Computed values

When CsF6NaTc (P-31c, no. 163) is calculated with DFT (r2SCAN), the energy above hull is 27 meV/atom, the cohesive energy is 4.29 eV/atom and the density is 3.36 g/cm³.